[LAK on r²SCAN geometries] low-density a-InGaZnO₄ model with ρ = 5.53 g·cm⁻³, O atom (bonded to 2 Ga and 1 Zn; 3.03 Å from the defect) at an O vacancy holding one H (charge -1; as H on metal; the missing O was bonded to 1 In, 1 Ga and 2 Zn; nearest metals Zn at 1.9 Å, Ga at 1.9 Å, In at 2.3 Å, Zn at 2.4 Å and Ga at 3.5 Å) (remark: such values missed their lab check; a learned potential made the glass; it may ionize in a larger cell; metals trap two of the electrons, and in HSE06 such forms are almost never as stable as charge +1): NQCC C_Q for ¹⁷O = 4.12 MHz